DFT results

DFT (r2SCAN) run on (0001) rhombohedral Al2 Li1 O6 Sb1 surface (space group R3, #146) finished: surface energy per unit area = 1.8 J m-2
DFT (r2SCAN) run on (001) tetragonal ordered Ba₀.₅Ca₀.₅Pd₂Si₂ surface (space group P4/mmm, #123), alternate slab termination finished: surface energy per unit area = 0.9 J m-2
DFT (r2SCAN) run on (10-2) monoclinic P6 Pt2 Si1 surface (space group P2₁/c, #14) (remark: may be polar) finished: surface energy per unit area = 1.2 J m-2
r2SCAN+rVV10 run on (10-11) WC-type HfS surface finished: surface energy per unit area = 2.0 J m-2